Ti2ZnGa (space group No. 123) by r2SCAN → magnetic moment per atom 0.0 μB per atom